Computed values

TPSS predicts that Mg2O8SiSn2 in C2/m (remark: doubtful: it includes the strain energy of another functional's geometry) has a heat of formation of -2.2 eV/atom. DFT (PBE) predicts that AgNbRu2 in Fm-3m has a heat of formation of 0.2 eV/atom. r2SCAN meta-GGA gives CrCuFe2Ti4 in R3m (remark: doubtful: it includes the strain energy of another functional's geometry) a heat of formation of -0.1 eV/atom. SevenNet-0 (machine-learned potential) predicts that AsLiPb in P4_2/mmc (remark: doubtful: it relaxed to a cell whose proportions differ from the given one's by over 8%) has a heat of formation of -0.2 eV/atom. r2SCAN meta-GGA predicts that Cd2PbSeTe2 in Imm2 has a heat of formation of -0.5 eV/atom. Experiment gives SrS (Fm-3m) a formation enthalpy of -473 kJ/mol (298 K). SevenNet-l3i5+D3(BJ) (machine-learned potential) predicts that rock salt strontium monosulfide has a heat of formation of -2.3 eV/atom. Experimentally, ZnTe (cubic, F-43m) has a formation enthalpy of -120 kJ/mol, or -0.622 eV/atom. WC gives ZnTe (zinc telluride) in R3m a heat of formation of -0.3 eV/atom. MACE-MPA-0 (machine-learned potential) gives Ge2SbTe5Y in P3m1 (remark: doubtful: it includes the strain energy of another functional's geometry) a heat of formation of -0.5 eV/atom. DFT (PBE) gives ordered Na0.5Li0.5FeAs in P4mm (remark: doubtful: it includes the strain energy of another functional's geometry) a heat of formation of -0.3 eV/atom. DFT (PBEsol) gives BiO3Sc in R3c a heat of formation of -2.5 eV/atom. PBEsol+D3(BJ)-ATM predicts that AsGa3P2 in P3m1 has a heat of formation of -0.3 eV/atom. r2SCAN meta-GGA predicts that OTe2Y2 in P-6m2 has a heat of formation of -2.2 eV/atom. DFT (PBEsol) predicts that H6HgSr2 in I4/mmm has a heat of formation of -0.3 eV/atom. rVV10 gives GeMgSe2 in P4mm a heat of formation of -0.4 eV/atom. SevenNet-l3i5 (machine-learned potential) gives InO4ScZn in R3m a heat of formation of -2.2 eV/atom. TPSS gives SeTe2Zn3 in Imm2 a heat of formation of -0.5 eV/atom.